Calculated properties

compound & symmetry & case & functional & remark & result \\
\hline
SnTa$_2$O$_6$ & C2/c & vanadium replacing Sn, substitution level 1/4 & r2SCAN+rVV10 & doubtful & theoretical largest E$_g$ near the Fermi energy 1.236 eV \\
SnSi$_{15}$ & Pmm2 & - & evGW0@PBEsol & - & theoretical largest E$_g$ near the Fermi energy 0.583 eV; theoretical HOMO-LUMO gap 0.583 eV \\
Cu$_2$LuLaO$_2$Se$_2$ & P4mm & - & HSE06 & - & theoretical largest E$_g$ near the Fermi energy 2.129 eV; theoretical HOMO-LUMO gap 2.129 eV \\
CuSeO$_4$ & C2/c & neutral Cu monovacancy, 36-atom supercell & DSH & doubtful & theoretical largest E$_g$ near the Fermi energy 3.438 eV \\
HfLa$_2$O$_5$ & C2/c & Cl replacing O (site 1 of 3), with 10% chlorine & TM & - & theoretical largest E$_g$ near the Fermi energy 2.367 eV; theoretical HOMO-LUMO gap 0.100 eV \\
VCuRb$_2$S$_4$ & Fddd & - & HISS & - & theoretical largest E$_g$ near the Fermi energy 2.778 eV; theoretical HOMO-LUMO gap 2.778 eV \\
Zn$_3$Se$_2$Te & P3m1 & P replacing Se (site 1 of 2), substitution level 1/8 & HSE06 & - & theoretical largest E$_g$ near the Fermi energy 1.814 eV; theoretical HOMO-LUMO gap 0.000 eV \\
Cd4SSe3 & Pm & - & AM05 & - & theoretical largest E$_g$ near the Fermi energy 0.653 eV; theoretical HOMO-LUMO gap 0.653 eV \\
TlSe-type GaInTe$_2$ & - & - & r2SCANh & - & theoretical largest E$_g$ near the Fermi energy 0.419 eV; theoretical HOMO-LUMO gap 0.419 eV \\
HfPbTl$_2$Se$_4$ & C2/c & - & MS0 & - & theoretical largest E$_g$ near the Fermi energy 0.855 eV; theoretical HOMO-LUMO gap 0.855 eV \\
MgCd2Zn2O5 & Cm & Ga substituting for Cd (site 1 of 2), 1 in 10 & r2SCAN & - & theoretical largest E$_g$ near the Fermi energy 0.869 eV; theoretical HOMO-LUMO gap 0.000 eV \\
AgCuIn$_{2}$Te$_{4}$ & I-42m & point defect Zn$_{Ag}$, 1 in every 4 substituted & HSE06 & - & theoretical largest E$_g$ near the Fermi energy 0.602 eV; theoretical HOMO-LUMO gap 0.000 eV \\
BiSeO$_3$Cl & P2$_1$2$_1$2$_1$ & Al replacing Se, substitution level 1/4 & HSE06 & - & theoretical largest E$_g$ near the Fermi energy 3.069 eV; theoretical HOMO-LUMO gap 1.065 eV; total spin magnetic moment of the cell 1 μB; highest spin magnetic moment among all atomic sites 0.316 μB \\
Al$_3$In$_4$P$_5$Sb$_2$ & Cm & neutral Al monovacancy (site 3 of 3), 42-atom supercell & r2SCAN+D3(BJ) & doubtful & theoretical largest E$_g$ near the Fermi energy 0.532 eV \\
HgCd$_5$S$_3$Se$_3$ & Cm & neutral native S interstitial, 36-atom supercell & GAM & - & theoretical largest E$_g$ near the Fermi energy 0.616 eV; theoretical HOMO-LUMO gap 0.616 eV \\
Al$_3$In$_5$Sb$_8$ & Amm2 & Sn replacing Sb (site 4 of 6), substitution level 1/16 & r2SCAN+D3(BJ) & - & theoretical largest E$_g$ near the Fermi energy 0.480 eV; theoretical HOMO-LUMO gap 0.000 eV \\